| compound | case | functional | result |
|---|---|---|---|
| α-cristobalite SiO2(101) with a single-silanol density of 4.9 nm⁻² | reaction O-Si(OEt)3* + OH → O-Si(OEt)2(OCHMe)* + H2O (hydrogen abstraction by a radical; following O-H* + Si(OEt)4 → O-Si(OEt)3* + EtOH; the grafted Si is bonded to one O of the surface), 1.63 nm² cell | r2SCAN+rVV10 | change in outward dipole moment per cell from the pre-reaction to the post-reaction surface (any gaseous product removed) 0.02 e Å |
| Ge(111), with one H on each top Ge atom | etch step (*Ge)SiH2(OH) + H2O(g) → *GeH + SiH2(OH)2(g) (H2O breaking the last Si-Ge back bond), 1.25 nm² cell | r2SCAN+rVV10 | change in outward dipole moment per cell from the initial surface to the transition state 0.47 e Å; net charge on the reacting Ge atom at the transition state from Hirshfeld population analysis -0.08 e; net charge on the reacting Si atom at the transition state from Hirshfeld population analysis 0.41 e; net charge on the reacting O atom at the transition state from Hirshfeld population analysis -0.11 e; net charge on the reacting H atom at the transition state from Hirshfeld population analysis 0.13 e; change in outward dipole moment per cell after the reaction step and removal of any gaseous product, relative to the surface before the step 0.11 e Å |